At the HSE06 on r2SCAN+rVV10 geometries level, monoclinic (P21/c) Hf0.5Zr0.5O2 with Mo on 12.5% of the cation sites and compensating vacancies on 6.25% of the cation sites (stress-free, one quasi-random Zr14Hf12Mo4O64 cell) (remark: not checked against measurements) shows a relative energy with respect to the ferroelectric Pca2_1 phase of -78.5 meV per formula unit. According to harmonic transition-state theory on r2SCAN+rVV10//rev-vdW-DF2, the bond-breaking step MoCl5* → MoCl4* + Cl* on oxygen-precovered molybdenum (110), 10.7 O nm⁻² (surface cell area 1.12 nm²) (remark: the same calculation in rev-vdW-DF2 missed its lab check on clean surfaces' barriers; the layer rearranges into a higher form than its reference, and a lower one may exist; it may split as it lands; the layer has a lower arrangement that the search missed; further bonds break past the saddle) has a log10 k_fwd (s⁻¹) at 200 °C of 6.1, a log10 k_fwd (s⁻¹) at 300 °C of 7.3 and a log10 k_fwd (s⁻¹) at 400 °C of 8.1.